Simulation summary

Task: estimate the HSE06 hybrid DFT result for the (0001) surface of Mg6IrPd2 (P-3m1) (8.5 Å film) (remark: doubtful).
Answer: DOS within ~0.2 eV of EF 0.361 states/eV per atom

Q: What does r2SCAN+SOC give for Sc4Zr (I4/m) (remark: doubtful: it includes the strain energy of another functional's geometry)?
A: The heat of formation is 0.04 eV atom⁻¹.

Q: What does r2SCAN meta-GGA give for the neutral Mn_Sc defect in spinel Sc2MnS4 (28-atom simulation cell) (remark: not the ground state)?
A: The total magnetization of the cell is 24 Bohr magnetons and the largest atomic spin magnetic moment is 4.367 Bohr magnetons.

Q: What does HSE06 hybrid DFT give for the (001) TlMnCl3 surface (#62) (film thickness 21.7 Å)?
A: The magnetic moment is 1.00 μB per atom.

Q: What does DFT-LDA give for a neutral Ga-on-In antisite in InGaSe3 (C2/m) (30-atom cell)?
A: The calculated largest eigenvalue gap in the neighborhood of the Fermi level is 0.479 eV and the calculated ε(lowest unoccupied) − ε(highest occupied) is 0.479 eV.

Task: estimate the DFT (PBEsol) result for CoSi (#12).
Answer: heat of formation -0.59 eV atom⁻¹
Experimentally, CoSi (P213) has a formation enthalpy of -100 kJ/mol (298 K).

Task: estimate the r2SCAN meta-GGA result for BeCd3SeTe3 (#8).
Answer: volume per atom 30.2 Å³ per atom

Task: estimate the r2SCAN meta-GGA result for the Cd_Hg defect in Mg2HgSe3 (#9) (site fraction 1/6).
Answer: a 7.367 Å, b lattice parameter 12.76 Å, unit-cell parameter c 7.385 Å, ⟨dNN⟩ (dopant site, 4-fold coordination) 2.657 Å and change in average atomic volume -0.111 %

Q: What does DFT (PBEsol) give for W2MoSiC4 (#156) (remark: without LO-TO splitting)?
A: The highest-frequency Γ mode without LO–TO splitting is 777 cm^-1.

Task: estimate the PBEsol+SOC result for the (110) surface of Co2PtNiAl2 (P4mm) (3.9 Å film).
Answer: magnetic moment 0.44 μB per atom

Task: estimate the DFT (PBEsol) result for the (010) surface of Fe5Zn (Cmmm) (11.8 Å film).
Answer: magnetic moment 1.96 μB per atom

Q: What does SG4 give for the (100) BaPtZn3 surface (#107) (film thickness 8.8 Å)?
A: The calculated bandgap is 0.00 eV.